First-principles data

Calculations on triclinic Ca₅Ge₃O₁₁ (011̄) [P1̄] with HSE06, as a correction to r²SCAN yield a depth of the HSE06 conduction band minimum below the vacuum level of 1.41 eV and a HSE06-calculated ionization energy (IE) of 6.60 eV.